Simulation summary

We ran PBEsol ΔSCF on r²SCAN+rVV10 geometries on a surface Rh atom (bonded to 9 Rh, and to N of the adsorbate; 0.1 Å above the adsorbate-free surface's top heavy atom) beside intact adsorbed pyridine on bare Rh(111) surface (coverage 1.01 per nm²) (remark: its lab check passed, but had no case like this) and found that its Rh 3d5/2 XPS peak position on a Fermi-referenced binding-energy scale calibrated with one measured line is 306.98 eV and its rhodium 3d5/2 core-electron binding energy shift (ΔCEBE) from the same level in the substrate is -0.24 eV.